Calculated properties

| Formula | Space group | System | Method | Remark | Result |
|---|---|---|---|---|---|
| BaSr2MgSi2O8 | P-3m1 | - | DFT-PBEsol | - | lowest optical phonon at the zone centre (negative if imaginary) 60.74 cm⁻¹ |
| Lu4S2TeSeH4 | C2/m | - | DFT-r2SCAN | doubtful | electron effective mass 0.30 electron masses |
| double perovskite strontium aluminum niobate | - | - | DFT-PBEsol | - | lowest optical phonon at the zone centre (negative if imaginary) -35.47 cm⁻¹ |
| BaHfAs2O8 | #12 | - | DFT (LDA) | doubtful: it includes the strain energy of another functional's geometry | formation energy -2.44 eV per atom |
| SrCa2NSb | #123 | - | PET-MAD-S 1.6+D3(BJ) (machine-learned potential) | without LO-TO splitting | highest zone-center phonon 324 cm⁻¹ |
| ordered Hf0.5Ti0.5WO4 | #44 | - | SevenNet-0 (machine-learned potential) | without LO-TO splitting | highest zone-center phonon 646 cm⁻¹ |
| NbV2Au3 | P4/mmm | on the lattice of NbV2Rh3 | DFT-r2SCAN | - | resistivity times mean free path, ρλ (along c) 15.85 10⁻¹⁶ Ω m² |
| Ba3Mg2As4 | C2/m | - | r²SCANh | - | volume 29.7 Å³ per atom |